Computed values

crystal  space group  functional  remark  energy given off in reacting with ice [eV per molecule]
triclinic CrNbP$_4$O$_{14}$  P1, no. 1  r2SCAN+U  the crystal is unstable  0.45
CaFe2O4-type calcium gallate  -  r2SCAN  the crystal is unstable  0.60
SrV3O7  Pmmn  r2SCAN+U  the crystal is unstable  0.98